Formula; Symmetry; Functional; Remark; Energy of mixing from InSnBi and InSnSb in the F-43m structure [meV/atom]
tetragonal Bi1 In2 Sb1 Sn2; P-4m2, No. 115; DFT-r2SCAN; doubtful: the cell and its end members may not have kept one structure; -2.256
cubic Bi1 In4 Sb3 Sn4; P-43m, No. 215; DFT-r2SCAN; doubtful: the cell and its end members may not have kept one structure; -0.458